Simulation summary

With optB88-vdW//rev-vdW-DF2, we obtain for the reaction CH3CH2OH* → CH3CH2O* + H* on Mo(110) precovered with 2.3 (Cp) per nm² (1.75 nm² cell) (remark: not checked against measurements) a reaction energy E_rxn, non-interacting separate adsorbates of -1.58 eV. With r²SCAN on HSE06 geometries, we obtain for the (Mg_{B}–H_{i}) defect complex in cubic BN (charge +1, spin 1/2, about Cs symmetry, nucleus: H with 1 N at 1.00 Å, part of the defect, 3.92 Å from the atom with the most spin) (remark: probably depends on the cell's size) a ¹H isotropic hyperfine coupling constant of -0.93 MHz, a ¹H anisotropic hyperfine constant b (A∥ = a + 2b) of 0.60 MHz and a Voronoi spin population of the atom of 0.000 electrons. Calculations on Tc on Zn's site in wurtzite ZnO in P63mc (charge +2, spin 1/2, about Cs symmetry) with r²SCAN on HSE06 geometries (remark: the ground state is unsure) yield a total net spin on oxygen atoms of 0.18 electrons, a total net spin on technetium atoms of 0.79 electrons and a total net spin on zinc atoms of 0.03 electrons. Calculations on Si(OEt)4 adsorbed on fluorinated β-Ga2O3(010), with 2.9 terminal F and 8.7 bridging F per nm² (molecular adsorption, coverage 0.73 nm⁻²) with HSE06-D3//r²SCAN+rVV10 (remark: not checked against measurements; the surface is metastable, as it has a lower form) yield an adsorption energy, defined as E(adsorbate/surface) − E(surface) − E(free adsorbate) of -2.20 eV.